Computed values

| compound | case | theory | remark | E(S=0) − E(S=1) [kJ/mol] |
|---|---|---|---|---|
| gaseous Co(acac)(cod) | acac: acetylacetonato, cod: 1,5-cyclooctadiene | ωB97M-V//PBE0-D3(BJ) | a ground state's spin is unsure | 9.7 |